## a shorted capacitor of polar (Pca21) Hf0.5Zr0.5O2 (001) between Mo(110) electrodes, 8 cation planes thick, ordered alloy, bcc Mo strained to fit the film, abrupt single-domain model, polarization counted from cubic fluorite, with W in place of the metal of the electrode's first plane at its top interface, polarized away from the top interface
r²SCAN+rVV10 results
remark: not checked against measurements
out-of-plane electric field in the film (negative if it opposes the polarization): 0.4 MV/cm

## aqueous [Rh(C3H4N2)(OH)(H2O)4]²⁺, octahedral, singlet, ligand bound by 1 ring N, protonated at ring N; ligand, in any protonation state: pyrazole
ωB97M-V/SMD//B3LYP-D4 with no outer waters results
HOMO energy: -9.890 eV
LUMO energy (may be a diffuse state): -0.058 eV
continuum solvation energy: -869.8 kJ/mol
dipole moment (about the center of mass): 6.26 D